Simulation summary

Formula; Symmetry; Theory; ρ [g/cm^3]; Average distance from each atom to its closest neighbor [Å]; Cell length a [Å]; Lattice parameter b [Å]; c [Å]; Cs–neighbour distance averaged over the 6 closest atoms [Å]
ordered Cs2.5Na0.5H2F; #65; DFT (r2SCAN); 3.553; 2.740; 6.101; 18.33; 6.096; 3.126